DFT results

Si0.5Ge0.5(100)-(2×1), with one H on each dimer atom, etch step (*Ge)(*GeH)(*Si)SiH + HCl(g) → (*Ge)(*GeH)(*Si)SiCl + H2(g) (HCl replacing H), at a site where one Si atom starts bonded to H at 1.49, Si at 2.36, Ge at 2.40, Ge at 2.45 Å, 1.22 nm² cell | HSE06-D3(BJ)//r2SCAN+rVV10 (remark: r2SCAN+rVV10 missed its lab check on barriers; one random arrangement of the alloy) | forward activation barrier starting from the adsorbed reactant: 1.25 eV | E_TS relative to the separated reactants: 1.03 eV | reverse barrier height referenced to the adsorbed products: 1.92 eV | overall energy barrier, desorption included (largest energy rise from any state to any later state): 1.25 eV
mono-H-terminated Si(100)-(2×1) (one H bonded to each dimer atom), etch step (*Si)2(*SiH)Si(OH) + H2O(g) → (*Si)2Si(OH)2 + *SiH2 (H2O breaking the Si-Si dimer bond), in-plane supercell area: 1.18 nm2 | ωB97M-V//r2SCAN+rVV10 (remark: r2SCAN+rVV10 missed its lab check on barriers) | forward activation barrier starting from the adsorbed reactant: 1.34 eV | E_TS relative to the separated reactants: 0.92 eV | reverse reaction barrier: 2.15 eV
fluorinated monoclinic HfO2(-111), with 18.3 F per nm², ligand transfer F* + Si(CH3)4 → CH3* + SiF(CH3)3, which hands CH3 to a top Hf atom (originally bonded to 5 F and 3 O), 1.31 nm² cell | HSE06-D3(BJ)//r2SCAN+rVV10 (remark: r2SCAN+rVV10 missed its lab check on barriers; a higher saddle may lie on the way; other bonds change too; the starting site has a lower form; the surface is metastable, as it has a lower form) | forward activation barrier starting from the adsorbed reactant: 1.59 eV | E_TS relative to the separated reactants: 1.10 eV | reverse barrier height referenced to the adsorbed products: 0.94 eV
low-cristobalite SiO₂(101) with 4.9 single silanol groups per square nanometre, reaction Mg-O-H* + Hf(NMe2)4 → Mg-O-Hf(NMe2)3* + HNMe2 (next cycle's ligand exchange; following O-H* + MgCp2 → O-Mg(C5H5)* + CpH and then O-Mg(C5H5)* + H2O → O-Mg(OH)* + CpH; the grafted Mg is bonded to two O and one OH of the surface), 1.63 nm² simulation cell | RPBE//r2SCAN+rVV10 (remark: r2SCAN+rVV10 missed its lab check on barriers; a barrierless path may exist; a lower path may exist; other bonds change too; the reference surface relaxed to a lower form) | surface reaction barrier from the adsorbed reactant, E_act: -0.11 eV
clean TiN(100) surface, reaction [C4H7O]* + Ru(chd)(CO)3 → [C4H7O]Ru(chd)(CO)2* + CO (Ru(chd)(CO)3 = tricarbonyl(1,3-cyclohexadiene)ruthenium) at a full inhibitor layer of butanal (bound by butanal → C4H7O* + ½ H2; 5.6 per nm²), less one molecule per cell,, 1.78 nm² periodic slab model | optB88-vdW//r2SCAN+rVV10 (remark: not checked against measurements; its electronic state is in doubt) | E_TS − E_IS, with the adsorbed state as initial state (IS): 2.56 eV
bare Cu(111) slab, reaction PhCOOH → C7H5O2* + H* (by O-H scission; PhCOOH = benzoic acid), 0.88 nm² periodic slab model | rev-vdW-DF2//r2SCAN+rVV10 (remark: r2SCAN+rVV10 missed its lab check on barriers) | E_TS − E_IS, with the adsorbed state as initial state (IS): 0.80 eV | apparent activation energy relative to the separated reactants: 0.13 eV
amorphous Al₂O₃ with 7.2×10¹⁴ OH/cm², reaction triazole* → triazole at a full inhibitor layer of 1,2,4-triazole (bound by triazole + OH* → C2H2N3* + H2O; 2.7 per nm²), 1.11 nm² periodic slab model | ωB97M-V//r2SCAN+rVV10 (remark: r2SCAN+rVV10 missed its lab check on layers' densities and losses; one patch of a glass that a learned potential made; the saddle may be that of another motion; the slab has a lower form) | activation energy: 0.81 eV
amorphous TiO2 with 4.1 OH per nm², reaction Ru(C6H6)(chd) → Ru(C6H6)* + chd (Ru(C6H6)(chd) = (benzene)(1,3-cyclohexadiene)ruthenium), 1.46 nm² cell | r2SCAN+rVV10 (remark: this method missed its lab check on barriers; a higher saddle may lie on the way; a lower path may exist; its electronic state is in doubt; one patch of a glass that a learned potential made) | E_TS − E_IS, with the adsorbed state as initial state (IS): 1.14 eV | apparent activation energy relative to the separated reactants: 0.02 eV